First-principles data

formula & symmetry & case & theory & log O-ion conductivity (or upper bound) at 1200 K with 2% O vacancies [log₁₀ of S/cm] & O diffusion activation energy E$_a$ (2% of O sites vacant, MD with a DFT-corrected MLIP) [eV] \\
\hline
CoO$_3$Y & P2$_1$/m & element: O, temperature: 1200, vacancies: 2 & PET-MAD corrected by r2SCAN+U, by classical dynamics & -0.77 & 0.56 \\